compound  system  functional  remark  result
brookite TiO2 with 2 Y for Ti and 1 O vacancy in 16 formula units  lowest arrangement found, stress-free, space group P1  r2SCAN+rVV10  not checked against measurements; the brookite cell is partly reconstructed; the brookite cell's phonons weren't tested  average Ti bond length 1.922 Å; effective coordination number of Ti 5.3; average Y bond length 2.241 Å; effective coordination number of Y 6.1
brookite TiO2 supercell of 16 formula units with 2 Ti replaced by Nd and 1 O removed  lowest-energy configuration found, zero stress, space group P1  r2SCAN+rVV10  not checked against measurements; the brookite cell is partly reconstructed; the brookite cell's phonons weren't tested  average Ti bond length 1.929 Å; effective coordination number of Ti 5.3; average Nd bond length 2.369 Å; effective coordination number of Nd 6.5
TiO2 in its rutile form  epitaxial (001) film, +1% in-plane biaxial strain, I212121 symmetry  r2SCAN+rVV10  not checked against measurements; its symmetry isn't settled  average Ti bond length 1.957 Å; minimum first-shell bond length R_min of Ti 1.907 Å; effective coordination number of Ti 5.9; largest deviation of Ti from its ideal lattice site 0.07 Å; largest deviation of O from its ideal lattice site 0.00 Å
rutile TiO2 with 1 Ti replaced by Si in a supercell of 8 formula units  (110) epitaxial film at a biaxial misfit strain of 0%, C2/m phase  r2SCAN+rVV10  not checked against measurements; for one orientation of the dopants  average Ti bond length 1.944 Å; minimum first-shell bond length R_min of Ti 1.873 Å; effective coordination number of Ti 5.8; largest deviation of Ti from its ideal lattice site 0.15 Å; average Si bond length 1.807 Å; minimum first-shell bond length R_min of Si 1.780 Å
anatase TiO2 supercell of 8 formula units with 2 Ti replaced by In and 2 H added interstitially  lowest-energy configuration found, zero stress, space group P1  r2SCAN+rVV10  not checked against measurements  average Ti bond length 1.938 Å; minimum first-shell bond length R_min of Ti 1.839 Å; effective coordination number of Ti 5.6; largest deviation of Ti from its ideal lattice site 0.32 Å; average In bond length 2.140 Å; minimum first-shell bond length R_min of In 2.047 Å
8-formula-unit anatase TiO2 supercell with 1 Sn substituted for Ti  (001) epitaxial film at a biaxial misfit strain of 0%, P-42m phase  r2SCAN+rVV10  not checked against measurements  average Ti bond length 1.949 Å; minimum first-shell bond length R_min of Ti 1.904 Å; effective coordination number of Ti 5.9; largest deviation of Ti from its ideal lattice site 0.07 Å; average Sn bond length 2.032 Å; minimum first-shell bond length R_min of Sn 2.014 Å
rutile-phase TiO2 containing 2 In and 1 W in place of Ti atoms per 8 formula units  stress-free orthorhombic cell (Imm2), most stable ordering examined  r2SCAN+rVV10  not checked against measurements  average Ti bond length 1.933 Å; minimum first-shell bond length R_min of Ti 1.816 Å; effective coordination number of Ti 5.3; largest deviation of Ti from its ideal lattice site 0.27 Å; average W bond length 1.866 Å; minimum first-shell bond length R_min of W 1.795 Å
anatase TiO2 with 1 Ba for Ti and 2 Ta for Ti in 16 formula units  lowest arrangement found, stress-free, space group P1  r2SCAN+rVV10  not checked against measurements  average Ti bond length 1.931 Å; effective coordination number of Ti 5.5; average Ta bond length 1.976 Å; effective coordination number of Ta 5.8; average Ba bond length 2.521 Å; effective coordination number of Ba 5.9
anatase TiO2 supercell of 8 formula units with 2 Ti replaced by Sc and 2 H added interstitially  stress-free P-1 cell, most stable atomic arrangement found  r2SCAN+rVV10  not checked against measurements  average Ti bond length 1.939 Å; minimum first-shell bond length R_min of Ti 1.833 Å; effective coordination number of Ti 5.6; largest deviation of Ti from its ideal lattice site 0.24 Å; average Sc bond length 2.077 Å; minimum first-shell bond length R_min of Sc 2.029 Å
TiO2 in the rutile structure with Ti partially replaced by Ga and V (1 and 1, respectively, in 8 formula units)  lowest-energy configuration found, zero stress, space group P1  r2SCAN+rVV10  not checked against measurements  average Ti bond length 1.936 Å; minimum first-shell bond length R_min of Ti 1.805 Å; effective coordination number of Ti 5.6; largest deviation of Ti from its ideal lattice site 0.21 Å; average V bond length 1.790 Å; minimum first-shell bond length R_min of V 1.718 Å
TiO2 in its rutile form  coherent (001) epilayer on IrO2 substrate, SG P42/mnm  r2SCAN+rVV10  not checked against measurements  average Ti bond length 1.939 Å; minimum first-shell bond length R_min of Ti 1.923 Å; effective coordination number of Ti 6; largest deviation of Ti from its ideal lattice site 0.00 Å; largest deviation of O from its ideal lattice site 0.01 Å
anatase TiO2 with 1 Sr for Ti and 1 O vacancy in 8 formula units  lowest arrangement found, stress-free, space group P1  r2SCAN+rVV10  not checked against measurements; the anatase cell is probably only metastable; the anatase cell is partly reconstructed  average Ti bond length 1.895 Å; effective coordination number of Ti 4.9; average Sr bond length 2.493 Å; effective coordination number of Sr 6.4